DFT results

| Compound | Space group | Functional | Formation energy per atom [eV per atom] |
|---|---|---|---|
| SnSi2 | I4/mmm, tetragonal | PET-OMat-S (machine-learned potential) | 0.4 |
| LiIn7 | Fm-3m, cubic | GGA-PBEsol | -0.1 |
| NbCu2Al | P63/mmc, hexagonal | GGA-PBEsol | -0.1 |
| La3Au2 | I4/mmm, tetragonal | r2SCAN+SOC | -0.7 |
| Ta8AlP3 | P422, tetragonal | GAM | -0.7 |
| C6H4BCl3N2Se | C2/m | HSE06+D3(BJ) | -0.2 |
| NiAgCu2 | P2/m, monoclinic | optB86b-vdW | 0.1 |
| NaLiV2S4 | P-3m1 | r2SCAN+D3(BJ) | -1.4 |